First-principles data

Q: What does DFT-r2SCAN give for ZrNiCu2 (Cm)?
A: The calculated energy gap is 0.0 eV.